Computed values

Within r2SCAN+rVV10, NaTa6Nb2Ge8Sb8 (P4/nmm, tetragonal) is found to have a volume of 19.4 Å³/atom.